Simulation summary

When Ti3TaO8 (P2/m) is calculated with PBE, the calculated density is 5.627 g/cc, the mean NN distance is 1.965 angstrom, the unit cell dimension a is 4.701 angstrom, the unit-cell parameter b is 3.011 angstrom, the unit-cell edge length c is 9.435 angstrom and the conventional unit cell angle β is 90.83 °.